When monoclinic AlO4Ta (C2/m, #12) is calculated with r²SCAN, quasi-harmonic to first order, the average linear CTE at 300 K (r2SCAN) is 3.4 ppm/°C, the average linear thermal expansion coefficient from 300 to 1000 K calculated with r2SCAN is 4.8 ppm/°C, the average Grüneisen parameter at 300 K (r2SCAN) is 0.81 and the constant-volume thermal pressure coefficient at 300 K from the r2SCAN functional is 2.00 MPa/K.

When tetragonal CdNa2S4Sn (I-42m, #121) is calculated with r²SCAN+rVV10, quasi-harmonic to first order, the average linear CTE at 300 K (r2SCAN) is 30.8 ppm/°C and the average Grüneisen parameter at 300 K (r2SCAN) is 1.71.

When tetragonal ordered Cs0.5K0.5NaTe (P4mm, #99) is calculated with r²SCAN+rVV10, quasi-harmonic to first order, the average linear CTE at 300 K (r2SCAN) is 28.8 ppm/°C, the average Grüneisen parameter at 300 K (r2SCAN) is 1.42 and the constant-volume thermal pressure coefficient at 300 K from the r2SCAN functional is 1.54 MPa/K.

We ran r²SCAN+rVV10, quasi-harmonic to first order on orthorhombic BNZr2 (Cmcm, #63) and found that its average linear CTE at 300 K (r2SCAN) is 5.5 ppm/°C, its average linear thermal expansion coefficient from 300 to 1000 K calculated with r2SCAN is 6.7 ppm/°C and its average Grüneisen parameter at 300 K (r2SCAN) is 1.39.

When orthorhombic O2SrZn (Pnma, #62) is calculated with r²SCAN, quasi-harmonic to first order, the average linear CTE at 300 K (r2SCAN) is 11.5 ppm/°C, the average linear thermal expansion coefficient from 300 to 1000 K calculated with r2SCAN is 12.7 ppm/°C, the average Grüneisen parameter at 300 K (r2SCAN) is 1.36 and the constant-volume thermal pressure coefficient at 300 K from the r2SCAN functional is 3.48 MPa/K.

When parascandolaite (F3KMg) is calculated with r²SCAN, quasi-harmonic to first order, the average linear CTE at 300 K (r2SCAN) is 18.2 ppm/°C, the average Grüneisen parameter at 300 K (r2SCAN) is 1.45 and the constant-volume thermal pressure coefficient at 300 K from the r2SCAN functional is 4.06 MPa/K. In the lab, it shows a Grüneisen parameter of 1.6.

We ran r²SCAN, quasi-harmonic to first order on cubic ordered Sn0.75Si0.25 (F-43m, #216) and found that its average linear CTE at 300 K (r2SCAN) is 5.9 ppm/°C, its average linear thermal expansion coefficient from 300 to 1000 K calculated with r2SCAN is 6.5 ppm/°C, its average Grüneisen parameter at 300 K (r2SCAN) is 0.71 and its constant-volume thermal pressure coefficient at 300 K from the r2SCAN functional is 0.88 MPa/K.

When tetragonal CaHSbZn (P4/nmm, #129) is calculated with r²SCAN, quasi-harmonic to first order, the average linear CTE at 300 K (r2SCAN) is 19.3 ppm/°C, the average Grüneisen parameter at 300 K (r2SCAN) is 1.41 and the constant-volume thermal pressure coefficient at 300 K from the r2SCAN functional is 2.40 MPa/K.